Computed values

DFT (r2SCAN) run on AuZnAl in No. 216 finished: absorption cross section per unit volume of a small sphere in water from 400 to 700 nm = 32 μm²/μm³, absorption cross section per unit volume of a small sphere in water from 700 to 1350 nm = 1.2 μm²/μm³
hybrid DFT (HSE06) run on RaEu₂F₈ in No. 12 finished: computed direct gap Eg^dir = 5.25 eV
r2SCAN+rVV10 run on BaHgSnS₄ in No. 34 finished: number of electrons in occupied 5p states per Ba atom = 6.0, centre of gravity of the occupied Ba 5p states with respect to the top of the valence band = -11.82 eV, number of electrons in occupied 5d states per Hg atom = 9.9, centre of gravity of the occupied Hg 5d states with respect to the top of the valence band = -6.15 eV, number of electrons in occupied 5s states per Sn atom = 1.2, centre of gravity of the occupied Sn 5s states with respect to the top of the valence band = -8.14 eV
DFT (r2SCAN) run on Hf₃Fe₂In₃ in No. 189 finished: number of electrons in occupied 5p states per In atom = 2.3, barycentre of the filled part of the In 5p band referenced to the Fermi energy = -3.14 eV
hybrid DFT (HSE06) run on Sr2SiTe2S2 in P21/m finished: computed electronic band gap = 1.72 eV
r2SCAN+rVV10 run on SrYSe₂ in No. 166 finished: lightness (L*) = 33, color coordinate a* = 27, b* = -5, metric chroma C*ab = 28
hybrid DFT (HSE06) run on Ba₂MgBi₂ in No. 72 finished: computed electronic band gap = 1.06 eV
r2SCAN+SOC run on NH₄Be(NH₃)F₃·NH₃ in No. 19 finished: valence-band spin-splitting energy = 0.00 meV, CB spin splitting = 0.00 meV